Simulation summary

HISS gives chalcopyrite GaCuSe₂ (space group I-42d) a lowest q = 0 optical phonon frequency ν_opt (minus sign if imaginary) of 67.94 1/cm.

SevenNet-0 (machine-learned potential) gives Sc₂SiAl (space group Pmma) (remark: doubtful: it relaxed to a cell whose proportions differ from the given one's by over 8%) a lowest q = 0 optical phonon frequency ν_opt (minus sign if imaginary) of 15.69 1/cm.

GGA-PBEsol predicts that AgZn₂BaSi (space group I4mm) has a lowest q = 0 optical phonon frequency ν_opt (minus sign if imaginary) of 80.77 1/cm, a basal-plane ρe-ph at room temperature of 24.70 micro-ohm cm, a phonon resistivity ρph parallel to c at room temperature of 23.75 micro-ohm cm, a λe-ph of 0.517 and an electron mean free path at room temperature of 6.437 nm.

WC gives TiRu2 (space group Fd-3m) (on the lattice of TiCo2) a lowest q = 0 optical phonon frequency ν_opt (minus sign if imaginary) of -143.8 1/cm.